(101) face of α-cristobalite (SiO2) bearing 4.9 chlorine atoms per square nanometer, reaction Mo(CO)6 → Mo(CO)5* + CO, lateral cell area 1.63 nm², under 10 Pa of gas
functional: transition-state theory on ωB97M-V//r2SCAN+rVV10
remark: r2SCAN+rVV10 missed its lab check on sticking probabilities
Arrhenius activation energy of the reaction from the adsorbed state at 250 °C: 1.37 eV
common logarithm of the forward reaction rate coefficient (per second, from the adsorbed state) at 250 °C: 0.8
log10 of the reverse rate constant in s⁻¹ at 250 °C: 9.8
lg of the reactive collision probability at the surface at 250 °C: -12.1

clean (110) surface of tungsten, reaction HfCp(NMe2)3 → C11H22HfN3* + H* (by C-H scission; HfCp(NMe2)3 = (cyclopentadienyl)tris(dimethylamido)hafnium) at a full inhibitor layer of 3-hexyne (bound by hexyne → C6H9* + ½ H2; 3.4 per nm²), lateral cell area 1.48 nm², under 10 Pa of gas
functional: transition-state theory on r2SCAN+rVV10
remark: not checked against measurements; with estimated vibrations
Arrhenius activation energy of the reaction from the adsorbed state at 250 °C: 2.46 eV
log10 of the forward prefactor in s⁻¹ at 250 °C, with the adsorbed state as the initial state: 8.2
common logarithm of the forward reaction rate coefficient (per second, from the adsorbed state) at 250 °C: -15.5
lg of the reactive collision probability at the surface at 250 °C: -27.7

clean (110) surface of molybdenum, reaction Mo(NtBu)2(NMe2)2 → Mo(NtBu)2(NMe2)* + NMe2* (Mo(NtBu)2(NMe2)2 = bis(tert-butylimido)bis(dimethylamido)molybdenum) at a full inhibitor layer of butanal (bound by butanal → C4H7O* + ½ H2; 5.9 per nm²), less one molecule per cell,, lateral cell area 1.54 nm², under 10 Pa of gas
functional: transition-state theory on rev-vdW-DF2//r2SCAN+rVV10
remark: not checked against measurements; a structure isn't fully relaxed; from a constrained structure, not a true saddle; with estimated vibrations
Arrhenius activation energy of the reaction from the adsorbed state at 250 °C: 5.23 eV
common logarithm of the forward reaction rate coefficient (per second, from the adsorbed state) at 250 °C: -41.9
lg of the reactive collision probability at the surface at 250 °C: -56.6

clean (0001) surface of ruthenium, reaction CoCp(CO)2 → Co(C5H5)(CO)* + CO* (CoCp(CO)2 = dicarbonyl(cyclopentadienyl)cobalt) at a full inhibitor layer of bis(dimethylamino)dimethylsilane (bound by SiMe2(NMe2)2 → SiC6H17N2* + ½ H2; 1.9 per nm²), lateral cell area 1.57 nm², under 10 Pa of gas
functional: transition-state theory on rev-vdW-DF2//r2SCAN+rVV10
remark: not checked against measurements; from a constrained structure, not a true saddle; the inhibitors move aside, over an unknown barrier; the rate leaves out the wait in a deeper state, so may be far too fast; the top may be a constrained point on the way into the layer; with estimated vibrations
Arrhenius activation energy of the reaction from the adsorbed state at 250 °C: 0.40 eV
common logarithm of the forward reaction rate coefficient (per second, from the adsorbed state) at 250 °C: 8.2
log10 of the reverse rate constant in s⁻¹ at 250 °C: -9.1
lg of the reactive collision probability at the surface at 250 °C: -5.7